Sc4Pd3 in R-3m
functional: r2SCAN meta-GGA
c33: 130.6 GPa
c44: 45.79 GPa
Poisson's ratio (Hill): 0.337
longitudinal wave velocity of the polycrystalline aggregate: 4.890 km/s
vt (polycrystal): 2.426 km/s
elastic Debye temperature θD: 300.0 K

UCoGe in P63/mmc
functional: PBEsol+SOC
mean density of states in a window of roughly ±0.2 eV centred on EF: 1.604 states/eV per atom
maximum local spin moment: 1.065 Bohr magnetons
largest magnitude of the atomic orbital moment μL: 0.704 Bohr magnetons